Task: estimate the DFT-HSE06 result for cubic SnNiRb₂Br₆ (Fm3̄m, #225).
Answer: sizes of the largest moments within atomic spheres (Ni) 1.58 μB

Task: estimate the DFT-HSE06 result for C4H14F5InN2 (Ibam).
Answer: calculated band gap 7.5 eV

Task: estimate the r2SCAN+rVV10 shifted to the HSE06 gap result for C24H22Cl2CoN6O2 (P-1).
Answer: onset of direct absorption at 1 per μm 4.38 eV, calculated onset above band gap 0.60 eV, onset of direct absorption at 10 per μm 6.06 eV, direct absorption at 589 nm 0.00 per μm and efficiency of an ideal solar cell 0.5 μm thick by direct absorption 0.0 %

Task: estimate the GW (G₀W₀@r2SCAN) result for monoclinic Ge₂SiO₆ (C2/c, #15).
Answer: calculated band gap 7.6 eV

Q: What does DFT-r2SCAN give for tetragonal CuPd₅Ti₂ (I4/mmm, #139)?
A: The energy of formation is -0.5 eV/atom.

Q: What does DFT-r2SCAN give for tetragonal FeCaBN (P4/nmm, #129)?
A: The interband ε2 (3 eV) is 8.5 and the interband ε2 (5 eV) is 4.1.

Task: estimate the DFT-r2SCAN result for hexagonal Pd₃Y₇ (P6₃mc, #186).
Answer: states at the Fermi level 1.10 per eV per atom

Task: estimate the DFT-r2SCAN result for rhombohedral TiInSe₂ (R3m, #160).
Answer: interband ε2 (0.5 eV) 22, interband ε2 (0.75 eV) 35, interband ε2 (1 eV) 28, interband ε2 (1.25 eV) 17, interband ε2 (1.5 eV) 12 and interband ε2 (2 eV) 7.0